Sr2AgAu3Zn4 (P-4m2) | r²SCAN | bulk resistivity times mean free path along the axis where the product is largest 23.6 ×10⁻¹⁶ Ω m²
LaSc2Ag2 (P4/mbm) | r²SCAN | bulk resistivity times mean free path along the axis where the product is largest 27.3 ×10⁻¹⁶ Ω m²
Nb4Mo3Rh (Pmmm) | r²SCAN | bulk resistivity times mean free path along the axis where the product is largest 13.6 ×10⁻¹⁶ Ω m²
La4SbP2O (Cmcm) | r2SCAN+rVV10 | bulk resistivity times mean free path along the axis where the product is largest 183 ×10⁻¹⁶ Ω m²
SrCu6Ga6 (Immm) | r²SCAN | bulk resistivity times mean free path along the axis where the product is largest 17.2 ×10⁻¹⁶ Ω m²
Pd6ZnAs2 (C2/m) | r²SCAN | bulk resistivity times mean free path along the axis where the product is largest 16.9 ×10⁻¹⁶ Ω m²
Nb14MoAl (P4/mmm) | r²SCAN | bulk resistivity times mean free path along the axis where the product is largest 7.56 ×10⁻¹⁶ Ω m²
YCoGa2 (Pnma) | r²SCAN | bulk resistivity times mean free path along the axis where the product is largest 53.1 ×10⁻¹⁶ Ω m²